InGaZnO₄ in the amorphous state, Zn atom (bonded to 4 O; 3.71 Å from the defect) at an O vacancy (charge +2; the missing O was bonded to 1 Ga and 2 Zn; nearest metals Zn at 1.9 Å, Ga at 2.1 Å, Zn at 2.6 Å, Zn at 2.8 Å and Zn at 3.3 Å) / HSE06 on r2SCAN geometries (remark: such values missed their lab check; a learned potential made the glass) / quadrupole coupling C_Q of ⁶⁷Zn: 21.5 MHz